With PET-OMat-S (machine-learned potential), we obtain for the manganese rhodium nitride Mn3RhN in Pm-3m (pressurized to 3 GPa) an atomic volume of 12 A^3/atom.

With PET-OMat-S (machine-learned potential), we obtain for CoNiAl2 intermetallic in P21 (uniaxial strain ε = -3% along [100]) an atomic volume of 12 A^3/atom.

Calculations on ordered Zr0.5Hf0.5Si0.5Ge0.5 in Pmmm (same cell size and shape as ZrTiSiGe) with DFT (r2SCAN) yield a density of electronic states g(E) within roughly 0.2 eV on either side of the Fermi level of 0.360 states/eV per atom and a Fermi velocity averaged over the Fermi surface of 4.671 10⁵ m/s.

With PET-OMAD-S (machine-learned potential), we obtain for B20 CoSi in P213 (+0.5% biaxial strain in the (001) plane) a lowest q = 0 optical phonon frequency ν_opt (minus sign if imaginary) of 181.3 cm⁻¹.

Calculations on the lead tin telluride Pb3SnTe4 in P4/mmm (+1.2% (001) biaxial strain) with AM05 yield a calculated band gap E_g of 0.4 eV.

Calculations on ordered AlSe0.75S0.25 in P3m1 (+1.5% (0001) biaxial strain) with PBE+D3(BJ) yield an atomic volume of 24 A^3/atom.

Calculations on the sodium platinum sulfide NaPt2S3 in R-3m with DFT-PBEsol yield an enthalpy of formation of -0.6 eV atom⁻¹.

Calculations on the lithium copper zirconium sulfide LiCuZrS3 in Cmcm (+2.25% (001) biaxial strain) with DFT-PBE yield an E_strain of 5.701 meV atom⁻¹ and a mean in-plane stress (negative in compression) of 2.228 GPa.